Computed values

r2SCAN+U gives monoclinic NaCrF4 (space group No. 14) an electron DOS mass m_de of 5.0 m_0, an effective conduction band density of states (300 K) of 2.8e+20 cm^-3, a ΔE to next CB (same spin) of 0.81 eV, a m_h of 23 m_0, a hole density-of-states effective mass of 27 m_0 and an effective valence band density of states (300 K) of 3.6e+21 cm^-3.